| Crystal | Symmetry | System | Theory | Result |
|---|---|---|---|---|
| cubic O5SiSr3 | P-43m, no. 215 | constrained to the Ba3SiO5 lattice | WC | calculated bandgap 2.6 eV |
| YScAu2Ge2 | P3m1 | - | rev-vdW-DF2 | V/N 20 Å³ per atom |
| tetragonal CuOSeY | P4/nmm, no. 129 | P = 5 GPa | DFT (LDA) | V/N 15 Å³ per atom |
| tetragonal Al2AuZr | P4/mmm, no. 123 | - | SCAN | D(E) averaged from about 0.2 eV below to about 0.2 eV above EF 0.367 states/eV per atom; avg. Fermi velocity vF 6.660 10⁵ m/s |